DFT results

[r²SCAN+rVV10] non-crystalline Si4O5N2, reaction Si-N + H2 → Si-H + H-N of one molecule with one Si-N bond, at one 1.71 Å bond picked as typical, with the attacked Si bonded to 1 O and 3 N, and the leaving N to 3 Si at angles of 113° and 119° to the bond, before the molecule comes (remark: a learned potential made the glass): partial charge of the attacked silicon from Bader analysis = 3.13 e, partial charge (Bader) on the leaving N = -2.32 e